First-principles data

| formula | symmetry | functional | density of states within about 0.2 eV of the Fermi energy [states/eV per atom] |
|---|---|---|---|
| ordered Ga2Se1.5Te1.5 | No. 10 | PBE+D3(BJ) | 0.349 |